- B replacing Ge in atomic layer 1 at an amorphous Ti₀.₅₀(Si,Ge)0.50 contact to Si₀.₅Ge₀.₅ (wide sample 9, site 5, coordinated by 4 Ti and 2 Ge): r2SCAN (unrelaxed) dopant segregation energy referenced to the bulk -0.08 eV, ΔSBH for electrons 0.06 eV